{"formula": "monoclinic GeSiN₂O", "sg": "Cc, monoclinic", "case": "(010) facet, 11.3 Å film", "xc": "DFT-PBEsol", "mean nearest-neighbour distance [angstrom]": 1.689, "separation of the film's two opposite outermost atomic planes [angstrom]": 9.982, "shortest nearest-neighbor distance [angstrom]": 1.619}
{"formula": "NbS2Cl2", "sg": "C2/m", "xc": "PBE0@PBE", "computed lowest direct band-gap energy E_dir [eV]": 2.963}
{"formula": "rhombohedral CaHgF₂I₂", "sg": "R3̄m, rhombohedral", "case": "(112̄0) facet, 5.9 Å film", "xc": "WC", "electron affinity (EA) [eV]": 3.72}
{"formula": "monoclinic iron arsenide sulfide (FeAsS)", "sg": "P2₁/c, monoclinic", "case": "(010) facet, 14.0 Å film", "xc": "DFT-PBE", "remark": "doubtful", "ionization potential [eV]": 4.69}